Hf0.5Zr0.5O2 in the tetragonal P42/nmc phase with 6.25% germanium substitution on the cation sublattice, εxx = εyy = -3% referred to the polar phase's (001) plane, this phase's own lowest-energy orientation, one SQS realization, Hf15Zr15Ge2O64 by r2SCAN+rVV10 (remark: the tetragonal cell is distorted, and is tetragonal only on average) → mean Bader charge on Ge atoms 2.52 e, mean Bader charge on Hf atoms 2.72 e, mean Bader charge on Zr atoms 2.69 e, mean Bader charge on O atoms -1.35 e
polar o-phase ZrO2 with Ge replacing 12.5% of the cations plane by plane, in adjacent cation planes normal to its a axis, no external stress, supercell composition Zr28Ge4O64 by r2SCAN+rVV10 → mean Bader charge on Ge atoms 2.51 e, mean Bader charge on Zr atoms 2.69 e, mean Bader charge on O atoms -1.33 e
antipolar orthorhombic (Pbca) ZrO2 with Ge on 6.25% of the cation sites, clamped to the polar phase's (111) plane at +1% biaxial strain, in its own lowest orientation, one quasi-random Zr30Ge2O64 cell by r2SCAN+rVV10 → mean Bader charge on Ge atoms 2.48 e, mean Bader charge on Zr atoms 2.69 e, mean Bader charge on O atoms -1.34 e
Ge-doped m-ZrO2 (P21/c), 18.8 cat% Ge, unstressed, disorder represented by a single Zr26Ge6O64 quasirandom cell by r2SCAN+rVV10 (remark: the monoclinic phase is strongly distorted) → mean Bader charge on Ge atoms 2.51 e, mean Bader charge on Zr atoms 2.68 e, mean Bader charge on O atoms -1.33 e
monoclinic (P21/c) Hf0.5Zr0.5O2 with Ge on 18.8% of the cation sites, stress-free, one quasi-random Hf13Zr13Ge6O64 cell by r2SCAN+rVV10 (remark: the monoclinic phase is strongly distorted) → mean Bader charge on Ge atoms 2.52 e, mean Bader charge on Hf atoms 2.72 e, mean Bader charge on Zr atoms 2.69 e, mean Bader charge on O atoms -1.34 e